When the (010) surface of InGa2P2Sb in Cm (6.2 Å thick layer) is calculated with HSE, the calculated lowest direct band-gap energy E_dir is 1.270 eV.
When PtCoNi2Ge4 in Pm is calculated with PET-OMat-S (machine-learned potential), the bulk elastic modulus is 137 GPa.
We ran r²SCAN on the (100) surface of TaMo6 in I4/mmm (4.7 Å thick layer) and found that its E_surf is 3.55 J m⁻².
When Nb2V2CN3 in P3m1 is calculated with SevenNet-l3i5 (machine-learned potential), the average volume per atom is 10.1 A^3/atom.
We ran rev-vdW-DF2 on a neutral Au vacancy in Mg3Pt2Au in P4/mmm (54-atom cell, from the pure elements) (remark: doubtful: it includes the strain energy of another functional's geometry) and found that its formation energy is 1.11 eV.
When In2GaP2As in Cm is calculated with DFT-LDA (remark: doubtful: it includes the strain energy of another functional's geometry), the E_f is -0.24 eV per atom.
When a neutral Pb monovacancy (site 3 of 4) in Pb4Cd3SnSe8 in Pm (supercell of 32 atoms) is calculated with SCAN, the calculated largest energy gap near the Fermi level is 0.428 eV and the calculated highest occupied to lowest unoccupied eigenvalue gap is 0.000 eV.
When the (11-20) surface of Y2ScAlO6 in R-3 (10.9 Å thick layer) is calculated with HSE, the calculated band gap is 5.17 eV.